NbWCoAl6 (P2) by r²SCAN → mean distance from the Nb site to its 14 nearest neighbours 2.895 Å
Nb3Cu2Al4 (C2/m) by r²SCAN → mean distance from the Nb site to its 14 nearest neighbours 2.877 Å